Calculated properties

At the rev-vdW-DF2 level, AlCl2 adsorbed on AlCl-precovered Ir(111) with 4.8 AlCl per nm² (supercell area of 1.03 nm²) shows a d_min(Al–Ir), adsorbate Al to surface Ir of 2.49 Å and a maximum Al-Cl bond length within the adsorbate of 2.18 Å.